We ran rev-vdW-DF2 on Sc3Te2Se (P-3m1) and found that its average DOS within approximately ±0.2 eV of the Fermi level is 0.785 states/eV per atom.

We ran HSEsol on trigonal BaCaPb<sub>2</sub>Zn<sub>2</sub> (P-3m1) and found that its average DOS within approximately ±0.2 eV of the Fermi level is 0.151 states/eV per atom, its polycrystalline shear modulus in the Voigt-Reuss-Hill approximation is 30.09 GPa, its VRH Young's modulus is 72.22 GPa, its stiffness matrix element C11 is 100.9 GPa, its stiffness matrix element C12 is 24.18 GPa and its stiffness matrix element C13 is 22.92 GPa.

When orthorhombic AuNi<sub>2</sub>Sn (Cmcm) is calculated with HSE06 hybrid DFT, the average DOS within approximately ±0.2 eV of the Fermi level is 0.366 states/eV per atom.

When orthorhombic NbPtTa (Fmmm) (on the lattice of TaNbCo) is calculated with TM, the average DOS within approximately ±0.2 eV of the Fermi level is 0.818 states/eV per atom.

We ran r2SCAN+rVV10 on PtAg2Cu3 (P2/m) (on the lattice of NiAg2Cu3) and found that its average DOS within approximately ±0.2 eV of the Fermi level is 0.290 states/eV per atom.

When CNb<sub>2</sub>Sb MAX phase (P6<sub>3</sub>/mmc) is calculated with DFT-LDA, the average DOS within approximately ±0.2 eV of the Fermi level is 0.554 states/eV per atom.

When α-nickel(II) sulfide (P6<sub>3</sub>/mmc) is calculated with r2SCAN meta-GGA, the average DOS within approximately ±0.2 eV of the Fermi level is 0.623 states/eV per atom.

We ran r2SCAN+SOC on HfTa2WC4 (Pmm2) and found that its average DOS within approximately ±0.2 eV of the Fermi level is 0.293 states/eV per atom.

When trigonal C<sub>3</sub>Ta<sub>2</sub>V<sub>3</sub>W (P3m1) is calculated with DFT-LDA, the average DOS within approximately ±0.2 eV of the Fermi level is 0.435 states/eV per atom.

We ran r2SCAN+D3(BJ) on LaMnAs (P4/nmm) and found that its average DOS within approximately ±0.2 eV of the Fermi level is 0.472 states/eV per atom, its degree of spin polarisation around E<sub>F</sub> is -49.86 % and its largest local magnetic moment (spin contribution) is 3.907 μB.

When MgScRhSn (F-43m) is calculated with DFT (PBEsol), the average DOS within approximately ±0.2 eV of the Fermi level is 0.533 states/eV per atom, the polycrystalline shear modulus in the Voigt-Reuss-Hill approximation is 19.03 GPa, the VRH Young's modulus is 53.68 GPa, the stiffness matrix element C11 is 105.2 GPa, the stiffness matrix element C12 is 96.97 GPa and the stiffness matrix element C44 is 45.66 GPa.

We ran OFR2 on trigonal SiSn (P3m1) (+2.4% biaxial strain in the (10-10) plane) and found that its average DOS within approximately ±0.2 eV of the Fermi level is 0.172 states/eV per atom.

We ran r2SCAN meta-GGA on HfIrCo4 (F-43m) (remark: doubtful: the average over energy may be far from the value at the Fermi level itself, and can even change the other way) and found that its average DOS within approximately ±0.2 eV of the Fermi level is 0.867 states/eV per atom and its degree of spin polarisation around E<sub>F</sub> is -44.27 %.

When cubic CuGaMgPd (F-43m) is calculated with revTPSS, the average DOS within approximately ±0.2 eV of the Fermi level is 0.297 states/eV per atom and the average v<sub>F</sub> is 10.97 10⁵ m/s.

We ran optB88-vdW on tetragonal CdNScY<sub>2</sub> (P4/mmm) and found that its average DOS within approximately ±0.2 eV of the Fermi level is 0.743 states/eV per atom.

We ran DFT-LDA on orthorhombic AgO<sub>2</sub>Pd (Pmmm) (-2% biaxial strain in the (001) plane) and found that its average DOS within approximately ±0.2 eV of the Fermi level is 0.483 states/eV per atom and its average v<sub>F</sub> is 3.111 10⁵ m/s.

We ran optPBE-vdW on monoclinic tungsten dioxide (WO<sub>2</sub>) (C2/c) and found that its average DOS within approximately ±0.2 eV of the Fermi level is 0.364 states/eV per atom.

We ran optB88-vdW on rhombohedral F<sub>6</sub>LiPt (R-3) and found that its average DOS within approximately ±0.2 eV of the Fermi level is 1.024 states/eV per atom.

When monoclinic Al<sub>2</sub>CuMo<sub>3</sub> (Pm) (on the lattice of Ti3CuAl2) is calculated with HSE06 hybrid DFT, the average DOS within approximately ±0.2 eV of the Fermi level is 0.529 states/eV per atom.

When trigonal Cu<sub>2</sub>P<sub>2</sub>Zr (P-3m1) (+3% uniaxial strain along [0001]) is calculated with DFT-LDA, the average DOS within approximately ±0.2 eV of the Fermi level is 0.156 states/eV per atom, the energy difference ΔE with respect to the unstrained lattice is 8.242 meV per atom and the σ<sub>uniaxial</sub> (tensile > 0) is 5.775 GPa.

We ran DFT (PBEsol) on ZrIr2Zn (Fm-3m) and found that its average DOS within approximately ±0.2 eV of the Fermi level is 0.126 states/eV per atom, its direction-averaged Drude plasma frequency is 2.215 eV and its orientationally averaged ρλ figure of merit is 63.36 10⁻¹⁶ Ω m².

When tetragonal Pt<sub>2</sub>RhSn (P4/mmm) (-1.2% uniaxial strain along [110]) is calculated with HSE06 hybrid DFT, the average DOS within approximately ±0.2 eV of the Fermi level is 0.496 states/eV per atom, the average v<sub>F</sub> is 3.557 10⁵ m/s, the energy difference ΔE with respect to the unstrained lattice is 1.938 meV per atom and the σ<sub>uniaxial</sub> (tensile > 0) is -3.628 GPa.

We ran r2SCAN meta-GGA on cubic LaPt<sub>4</sub>Zn (F-43m) and found that its average DOS within approximately ±0.2 eV of the Fermi level is 0.337 states/eV per atom, its direction-averaged Drude plasma frequency is 3.979 eV and its orientationally averaged ρλ figure of merit is 18.19 10⁻¹⁶ Ω m².

We ran DFT (PBEsol) on orthorhombic Mo<sub>2</sub>PSb (Pmn2<sub>1</sub>) and found that its average DOS within approximately ±0.2 eV of the Fermi level is 0.571 states/eV per atom, its polycrystalline shear modulus in the Voigt-Reuss-Hill approximation is 75.31 GPa, its VRH Young's modulus is 198.4 GPa, its Poisson's ratio (Voigt–Reuss–Hill average) is 0.317, its longitudinal sound speed in the polycrystalline material is 5.715 km s⁻¹ and its transverse elastic wave velocity in the polycrystal is 2.957 km s⁻¹.

When tetragonal AsLaORh (P4/nmm) is calculated with HISS+SOC, the average DOS within approximately ±0.2 eV of the Fermi level is 0.357 states/eV per atom.

When tetragonal Ge<sub>4</sub>Ni<sub>2</sub>TiZr (P4mm) is calculated with r2SCAN meta-GGA (remark: doubtful: the cells may be in different spin or electronic states, so their differences needn't come from the stated change), the average DOS within approximately ±0.2 eV of the Fermi level is 0.665 states/eV per atom.

We ran MVS on cubic AlIn<sub>3</sub>Te<sub>4</sub> (Pm-3m) (remark: doubtful) and found that its average DOS within approximately ±0.2 eV of the Fermi level is 0.377 states/eV per atom.

We ran DFT (PBEsol) on orthorhombic As<sub>4</sub>Mn<sub>5</sub>Sb (Immm) and found that its average DOS within approximately ±0.2 eV of the Fermi level is 0.656 states/eV per atom, its degree of spin polarisation around E<sub>F</sub> is -10.04 % and its largest local magnetic moment (spin contribution) is 3.490 μB.

When cubic RhSbV (F-43m) (at 7.5 GPa) is calculated with r2SCAN meta-GGA, the average DOS within approximately ±0.2 eV of the Fermi level is 0.676 states/eV per atom, the average v<sub>F</sub> is 2.002 10⁵ m/s, the degree of spin polarisation around E<sub>F</sub> is 99.96 % and the largest local magnetic moment (spin contribution) is 1.217 μB.

When hexagonal Al<sub>3</sub>Ca<sub>3</sub>PtSn<sub>2</sub> (P-62m) is calculated with DFT (PBEsol) (remark: doubtful: the average over energy may be far from the value at the Fermi level itself, and can even change the other way), the average DOS within approximately ±0.2 eV of the Fermi level is 0.361 states/eV per atom.

We ran r2SCAN+SOC on NbMoRuC (P-6m2) and found that its average DOS within approximately ±0.2 eV of the Fermi level is 0.582 states/eV per atom.

When tetragonal AgCuTa<sub>2</sub> (P4mm) is calculated with rVV10, the average DOS within approximately ±0.2 eV of the Fermi level is 0.883 states/eV per atom and the average v<sub>F</sub> is 3.663 10⁵ m/s.